Compound & Symmetry & System & Functional & Remark & Result \\
\hline
baddeleyite (zirconia) & - & substitutional lead impurity at the zirconium site (Pb$_{Zr}$), charge +1, spin 1/2, about C1 symmetry, nucleus: Zr with 7 O at 2.08 to 2.23 Å, 2.08 Å from the atom with the most spin & DFT-HSE06 & the isotropic part is numerically unsure by about 3 MHz; the isotropic part lacks core polarization & isotropic ⁹¹Zr hyperfine coupling a 12.1 MHz \\
CH$_3$CH$_2$OH(a) → CH$_2$CH$_2$OH(a) + H(a) on the Ru(0001) surface with a preadsorbed fluorine density of 11.8 atoms/nm² & - & 1.02 nm² cell & rev-vdW-DF2 & the barrier may be too high, as the path starts above the reactants' lowest state & C-H distance in the transition state (breaking bond) 1.78 Å; magnitude of the transition state's imaginary frequency (rigid slab) 522 cm-1; net Bader charge on the adsorbate in the transition state 0.16 e; zero-point correction to the forward barrier -0.13 eV \\
quartz-type germanium dioxide & - & nitrogen-hafnium pair (N$_{O}$–Hf$_{Ge}$), charge +1, spin 1, about C1 symmetry, nucleus: O with 2 Ge at 1.73 to 1.74 Å, 2.7 Å from the atom with the most spin & PBEsol on HSE06 geometries & - & isotropic ¹⁷O hyperfine coupling a -9.09 MHz; axial ¹⁷O hyperfine coupling b (A∥ = a + 2b) -2.58 MHz; quadrupole coupling eQVzz/h of ¹⁷O -7.27 MHz; net spin on the atom (in its Voronoi cell) 0.036 electrons \\
reaction Co(EtCp)2* → Co(EtCp)* + (EtCp)* on Si-terminated CoSi2(111) precovered with 16.1 Si per nm² & - & 1.49 nm² cell & optB88-vdW//rev-vdW-DF2 & the same calculation in rev-vdW-DF2 missed its lab check on clean surfaces' barriers; DFT didn't follow the whole path; it binds differently on the clean surface; the clean surface's value is doubtful & energy of the transition state less that on the clean surface, both relative to the gas -0.20 eV \\
gaseous ReF6 & - & name: rhenium hexafluoride & binary-encounter-Bethe (BEB) theory on G0W0 levels//ωB97X-D3(BJ) & not checked against measurements & total electron-impact ionization cross section at 12 eV 0.0216 Å²; total electron-impact ionization cross section at 15 eV 0.103 Å²; total electron-impact ionization cross section at 20 eV 1.30 Å²; total electron-impact ionization cross section at 30 eV 4.71 Å²; total electron-impact ionization cross section at 50 eV 8.47 Å²; total electron-impact ionization cross section at 70 eV 10.1 Å² \\
reaction ScBr3* + Si* → ScBr2* + SiBr* on Sc/Si-terminated ScSi(010) (axes c < a < b) & - & - & r²SCAN+rVV10//rev-vdW-DF2 & this method puts whole depositions too far uphill; an adsorbate has partly split & reaction energy (each species adsorbed separately) 1.72 eV \\
ScAl & Pm-3m & free-standing 0.58 nm diameter [111] nanowire, 8 atoms per repeat, as Al4Sc4 & RPBE on rescaled r²SCAN geometries & partly reconstructed from the ideal cut & largest atomic magnetic moment 0.56 μB; lowest atomic magnetic moment (negative if opposed to the largest) 0.00 μB; net sum of the atomic magnetic moments (per 8-atom cell) 1.78 μB \\
non-crystalline In–Ga–Zn oxide with [In]:[Ga]:[Zn] = 5:1:3 & - & O atom (bonded to 2 In and 2 Zn; 3.54 Å from the defect) at interstitial H (charge +1; as a hydroxyl; nearest metals Zn at 2.4 Å, Ga at 2.4 Å, In at 2.4 Å, In at 2.5 Å and Zn at 2.6 Å) & LAK on r²SCAN geometries & such values missed their lab check; a learned potential made the glass & quadrupole coupling C_Q of ¹⁷O 1.87 MHz \\